Relaxed structures from a DFT study of Ni substituting for Ti at the (131) twin boundary in C54 TiSi2

They can include metastable forms and reference structures, such as a clean host or a free molecule. Learned potentials proposed many of the starting structures, and made any amorphous part.

A periodic cell (NiSi96Ti47), relaxed in r2SCAN with the first 24 atoms held:
144
Lattice="6.2638 7.4844 0 -3.5063 7.4844 0 0 0 27.4326" pbc="T T T"
Ti 1.402 2.964 0.413
Si 0.336 5.353 0.404
Si -0.906 8.06 0.448
Si 3.979 8.061 0.448
Ti 2.78 10.448 0.413
Si 1.715 12.837 0.404
Si 0.205 0.773 0.925
Si 1.583 8.257 0.925
Ti -2.142 5.871 0.962
Ti 2.743 5.87 0.962
Si -1.057 3.393 1.124
Si 0.322 10.877 1.124
Si 1.327 4.375 25.55
Ti 0.109 6.912 25.626
Ti 4.994 6.912 25.626
Si 2.706 11.86 25.55
Si -0.995 9.371 25.68
Si 3.89 9.371 25.68
Si -2.344 6.435 25.895
Si 2.541 6.435 25.895
Si 0.037 1.687 26.008
Si 1.417 9.171 26.008
Ti -1.098 4.062 26.09
Ti 0.281 11.545 26.09
Ti 0.246 6.97 2.629
Ti 5.131 6.967 2.63
Si 1.446 4.5 2.738
Si -0.93 9.429 2.667
Si 3.957 9.424 2.664
Si 2.824 11.977 2.728
Ti 0.14 2.372 3.245
Si -1.005 4.828 3.236
Si 3.882 4.823 3.234
Ti 1.522 9.851 3.238
Si -2.2 7.36 3.298
Si 2.682 7.36 3.298
Ti 2.589 3.505 4.993
Si 1.413 5.986 4.967
Si 0.262 8.509 5.017
Si 5.149 8.504 5.014
Ti 3.975 10.987 4.99
Si 2.794 13.466 4.964
Ti 3.856 6.367 5.547
Si -2.184 8.85 5.522
Si 2.7 8.837 5.511
Si 0.151 3.901 5.583
Ti -1.036 6.377 5.563
Si 1.529 11.378 5.571
Si -1.128 2.493 7.222
Si 0.241 9.977 7.204
Si -2.311 5.04 7.324
Si 2.579 5.042 7.324
Ti -3.455 7.486 7.265
Ti 1.446 7.502 7.295
Si 1.515 12.809 7.745
Si 0.135 5.369 7.818
Si 3.871 7.903 7.837
Ti 2.693 10.36 7.844
Ti 1.304 2.885 7.869
Si -1.02 7.907 7.897
Ti -1.169 4.005 9.544
Si -2.337 6.499 9.51
Si 2.621 6.475 9.525
Ti 0.226 11.501 9.526
Si -0.03 1.468 9.6
Si 1.375 9.002 9.56
Si 1.292 4.414 10.148
Ni 5.033 6.825 10.133
Si -1.091 9.362 10.066
Si 3.749 9.44 10.092
Si 2.672 11.875 10.126
Ti 0.134 6.877 10.153
Si 0.019 3.056 11.888
Si 3.741 5.648 11.925
Si 1.407 10.601 11.863
Si -1.145 5.615 11.965
Ti -2.267 8.078 11.966
Ti 2.597 8.078 11.96
Si 5.054 8.42 12.057
Si 0.178 8.525 12.152
Ti 2.462 3.448 12.346
Si 1.325 5.795 12.273
Si 2.729 13.325 12.325
Ti 3.832 10.94 12.366
Si 1.085 2.16 14.147
Ti -0.022 4.544 14.133
Si 2.452 9.638 14.139
Ti 1.367 12.048 14.086
Si -1.209 6.931 14.183
Si 3.682 6.936 14.161
Si 1.196 6.741 14.607
Ti 0.048 9.125 14.645
Ti 4.934 9.133 14.607
Si 2.559 14.21 14.675
Si 2.452 4.136 14.813
Si 3.816 11.617 14.827
Ti -2.362 8.017 16.342
Ti 2.519 8.015 16.338
Si -0.061 3 16.431
Si -1.192 5.558 16.38
Si 3.7 5.555 16.38
Si 1.323 10.484 16.44
Ti 1.247 5.133 16.93
Si -1.114 10.163 16.923
Si 3.775 10.155 16.922
Si 0.084 7.624 16.995
Si 4.967 7.627 16.994
Ti 2.624 12.611 16.951
Si -0.03 1.512 18.669
Ti -1.211 3.982 18.692
Si -2.385 6.468 18.722
Si 2.499 6.467 18.717
Si 1.346 8.998 18.668
Ti 0.17 11.471 18.692
Si 0.061 6.128 19.212
Si 4.946 6.132 19.214
Ti -1.093 8.606 19.24
Ti 3.791 8.607 19.237
Si 1.233 3.6 19.273
Si 2.611 11.085 19.276
Si 2.508 5.001 20.92
Si 3.887 12.483 20.922
Ti 1.329 7.469 20.973
Ti 6.214 7.471 20.974
Si 0.166 9.944 21.005
Si 5.05 9.944 21.005
Si 1.234 2.115 21.507
Ti 0.068 4.6 21.54
Si 2.612 9.598 21.509
Ti 1.447 12.084 21.541
Si -1.111 7.077 21.575
Si 3.773 7.078 21.575
Ti 2.505 3.465 23.237
Si 0.159 8.469 23.241
Si 5.044 8.47 23.241
Ti 3.884 10.949 23.238
Si 1.353 5.952 23.272
Si 2.732 13.437 23.27
Si 0.059 3.077 23.833
Si -1.079 5.593 23.769
Si 3.806 5.593 23.769
Si 1.438 10.561 23.834
Ti -2.278 8.09 23.863
Ti 2.607 8.09 23.863

A slab (NiSi96Ti47), relaxed in r2SCAN with the first 24 atoms held:
144
Lattice="6.2638 7.4844 0 -3.5063 7.4844 0 0 0 38.73" pbc="T T F"
Si 1.315 4.378 17.936
Si 2.694 11.862 17.936
Ti 0.093 6.913 18.009
Ti 4.978 6.913 18.009
Si -1.007 9.375 18.069
Si 3.877 9.375 18.069
Si -2.359 6.437 18.291
Si 2.526 6.437 18.291
Si 0.026 1.689 18.4
Si 1.405 9.173 18.4
Ti -1.11 4.064 18.481
Ti 0.269 11.548 18.481
Ti 1.395 2.971 20.236
Si 0.334 5.364 20.227
Ti 2.774 10.455 20.236
Si 1.713 12.848 20.227
Si -0.907 8.068 20.274
Si 3.978 8.069 20.274
Si 0.205 0.783 20.758
Ti -2.143 5.876 20.789
Ti 2.742 5.876 20.789
Si 1.584 8.267 20.758
Si -1.062 3.403 20.951
Si 0.317 10.887 20.951
Si 1.091 1.935 6.495
Ti -0.035 4.475 6.538
Si -1.269 6.988 6.533
Si 3.616 6.988 6.533
Si 2.47 9.419 6.495
Ti 1.343 11.959 6.538
Si 1.171 6.69 7.025
Si 2.55 14.175 7.026
Si 2.393 4.01 7.104
Ti 0.052 9.14 7.096
Ti 4.936 9.14 7.096
Si 3.772 11.495 7.105
Si -1.224 5.548 8.694
Si 3.661 5.548 8.694
Si -0.028 2.967 8.812
Ti -2.41 7.975 8.79
Ti 2.475 7.975 8.79
Si 1.351 10.451 8.812
Ti 1.214 5.129 9.306
Si -1.109 10.134 9.293
Si 3.776 10.134 9.293
Ti 2.593 12.614 9.306
Si 0.036 7.597 9.369
Si 4.921 7.597 9.369
Si -0.064 1.494 11.051
Ti -1.228 3.972 11.073
Si -2.405 6.453 11.095
Si 2.48 6.453 11.095
Si 1.315 8.978 11.051
Ti 0.15 11.457 11.073
Si 0.041 6.114 11.611
Si 4.926 6.114 11.611
Ti -1.123 8.591 11.649
Ti 3.762 8.591 11.649
Si 1.214 3.588 11.653
Si 2.593 11.072 11.653
Si 2.489 4.987 13.308
Si 3.868 12.472 13.308
Ti 1.313 7.461 13.361
Ti 6.198 7.461 13.361
Si 0.149 9.935 13.394
Si 5.034 9.935 13.394
Si 1.215 2.11 13.899
Ti 0.05 4.591 13.93
Si 2.594 9.594 13.899
Ti 1.429 12.075 13.93
Si -1.128 7.067 13.966
Si 3.757 7.067 13.966
Ti 2.49 3.461 15.626
Si 0.142 8.467 15.631
Si 5.027 8.467 15.631
Ti 3.868 10.945 15.626
Si 1.339 5.949 15.657
Si 2.717 13.433 15.657
Si 0.043 3.076 16.224
Si -1.095 5.59 16.16
Si 3.79 5.59 16.16
Si 1.422 10.56 16.224
Ti -2.293 8.087 16.256
Ti 2.591 8.087 16.256
Ti 0.247 6.983 22.455
Ti 5.132 6.985 22.456
Si -0.93 9.442 22.497
Si 3.954 9.445 22.501
Si 1.445 4.513 22.565
Si 2.824 11.998 22.566
Ti 0.142 2.384 23.06
Si -1.003 4.839 23.06
Si 3.884 4.843 23.061
Si -2.202 7.375 23.122
Si 2.683 7.377 23.122
Ti 1.52 9.869 23.06
Ti 2.595 3.525 24.822
Si 1.422 5.993 24.788
Si 0.267 8.527 24.837
Si 5.15 8.535 24.846
Ti 3.971 11.012 24.826
Si 2.799 13.483 24.792
Si -2.18 8.865 25.337
Si 2.703 8.867 25.34
Si 0.153 3.911 25.411
Ti -1.022 6.392 25.376
Ti 3.861 6.401 25.381
Si 1.531 11.396 25.41
Si -1.118 2.515 27.074
Si -2.289 5.046 27.126
Si 2.596 5.048 27.129
Ti -3.455 7.527 27.085
Ti 1.432 7.521 27.081
Si 0.266 9.994 27.053
Si 0.146 5.388 27.632
Si 1.538 12.89 27.645
Ti 1.329 2.901 27.662
Si -1.015 7.91 27.683
Si 3.873 7.914 27.709
Ti 2.705 10.393 27.666
Ti -1.105 4.066 29.438
Si -2.304 6.536 29.367
Si 2.583 6.529 29.393
Si 1.442 9.072 29.447
Ti 0.286 11.523 29.362
Si 0.044 1.598 29.479
Si -0.995 9.336 29.862
Si 3.891 9.396 29.937
Si 1.335 4.472 29.967
Ti 0.139 6.914 29.952
Ti 5.012 6.903 30.014
Si 2.704 11.982 30.039
Si 0.147 2.992 31.628
Si 1.408 10.472 31.628
Ni 2.558 3.377 31.685
Si 3.559 5.529 31.695
Si -1.106 5.572 31.731
Ti -2.31 8.047 31.675
Ti 2.568 8.101 31.665
Si 0.078 8.523 32.229
Ti 3.885 10.93 32.218
Si 2.568 13.305 32.215
Si 5.002 8.463 32.251
Si 1.13 6.187 32.374

A slab (NiSi96Ti47), relaxed in r2SCAN with the first 24 atoms held:
144
Lattice="6.2638 7.4844 0 -3.5063 7.4844 0 0 0 38.73" pbc="T T F"
Si 1.315 4.378 17.936
Si 2.694 11.862 17.936
Ti 0.093 6.913 18.009
Ti 4.978 6.913 18.009
Si -1.007 9.375 18.069
Si 3.877 9.375 18.069
Si -2.359 6.437 18.291
Si 2.526 6.437 18.291
Si 0.026 1.689 18.4
Si 1.405 9.173 18.4
Ti -1.11 4.064 18.481
Ti 0.269 11.548 18.481
Ti 1.395 2.971 20.236
Si 0.334 5.364 20.227
Ti 2.774 10.455 20.236
Si 1.713 12.848 20.227
Si -0.907 8.068 20.274
Si 3.978 8.069 20.274
Si 0.205 0.783 20.758
Ti -2.143 5.876 20.789
Ti 2.742 5.876 20.789
Si 1.584 8.267 20.758
Si -1.062 3.403 20.951
Si 0.317 10.887 20.951
Si 1.092 1.935 6.495
Ti -0.034 4.475 6.539
Si -1.268 6.989 6.534
Si 3.617 6.989 6.534
Si 2.471 9.419 6.495
Ti 1.345 11.959 6.539
Si 1.172 6.691 7.026
Si 2.551 14.175 7.026
Si 2.394 4.011 7.105
Ti 0.053 9.141 7.096
Ti 4.938 9.141 7.096
Si 3.773 11.495 7.105
Si -1.224 5.548 8.695
Si 3.661 5.548 8.695
Si -0.027 2.967 8.813
Ti -2.41 7.975 8.791
Ti 2.475 7.975 8.791
Si 1.352 10.452 8.813
Ti 1.215 5.13 9.306
Si -1.108 10.134 9.293
Si 3.777 10.134 9.293
Ti 2.594 12.614 9.306
Si 0.037 7.597 9.37
Si 4.922 7.597 9.37
Si -0.063 1.494 11.052
Ti -1.228 3.973 11.074
Si -2.404 6.454 11.096
Si 2.481 6.454 11.096
Si 1.316 8.979 11.052
Ti 0.151 11.457 11.074
Si 0.042 6.114 11.611
Si 4.926 6.114 11.611
Ti -1.122 8.591 11.649
Ti 3.763 8.591 11.649
Si 1.215 3.588 11.653
Si 2.593 11.072 11.653
Si 2.49 4.987 13.308
Si 3.868 12.472 13.308
Ti 1.314 7.462 13.361
Ti 6.199 7.462 13.361
Si 0.149 9.935 13.394
Si 5.034 9.935 13.394
Si 1.216 2.11 13.899
Ti 0.05 4.591 13.931
Si 2.595 9.594 13.899
Ti 1.429 12.075 13.931
Si -1.128 7.067 13.966
Si 3.757 7.067 13.966
Ti 2.49 3.461 15.627
Si 0.142 8.467 15.631
Si 5.027 8.467 15.631
Ti 3.869 10.945 15.626
Si 1.339 5.949 15.658
Si 2.718 13.433 15.658
Si 0.044 3.076 16.224
Si -1.095 5.59 16.16
Si 3.79 5.59 16.16
Si 1.423 10.56 16.224
Ti -2.293 8.087 16.256
Ti 2.592 8.087 16.256
Ti 0.246 6.984 22.456
Ti 5.131 6.985 22.454
Si -0.93 9.443 22.499
Si 3.953 9.441 22.495
Si 1.445 4.513 22.565
Si 2.824 11.994 22.561
Ti 0.14 2.384 23.059
Si -1.004 4.84 23.059
Si 3.882 4.842 23.063
Si -2.202 7.376 23.12
Si 2.683 7.376 23.125
Ti 1.519 9.868 23.063
Ti 2.595 3.526 24.825
Si 1.421 5.997 24.794
Si 0.263 8.53 24.844
Si 5.147 8.53 24.835
Ti 3.971 11.011 24.825
Si 2.798 13.478 24.79
Si -2.186 8.868 25.333
Si 2.702 8.865 25.34
Si 0.154 3.911 25.406
Ti -1.022 6.391 25.374
Ti 3.862 6.394 25.378
Si 1.532 11.396 25.411
Si -1.116 2.523 27.063
Si -2.294 5.048 27.125
Si 2.593 5.048 27.125
Ti -3.461 7.518 27.074
Ti 1.426 7.529 27.09
Si 0.267 10.006 27.063
Si 0.147 5.383 27.629
Si 1.522 12.871 27.65
Ti 1.331 2.905 27.664
Si -1.021 7.931 27.684
Si 3.866 7.917 27.683
Ti 2.711 10.392 27.662
Si -2.302 6.529 29.308
Si 0.022 1.575 29.354
Ti -1.12 4.072 29.449
Si 2.589 6.553 29.375
Ti 0.256 11.544 29.436
Si 1.441 9.094 29.457
Ti 0.144 6.92 29.9
Si -1.006 9.367 29.877
Si 3.902 9.388 29.944
Si 1.339 4.497 30.034
Ti 5.02 6.914 29.957
Si 2.69 12.035 30.102
Ni -2.365 8.067 31.3
Si 0.094 2.961 31.603
Si 1.45 10.446 31.6
Si 3.688 5.598 31.692
Si -1.174 5.658 31.675
Ti 2.569 8.088 31.661
Si -0.059 8.395 32.119
Ti 2.502 3.389 32.226
Si 1.218 5.983 32.241
Ti 3.944 10.936 32.18
Si 5.114 8.356 32.259
Si 2.642 13.56 32.294
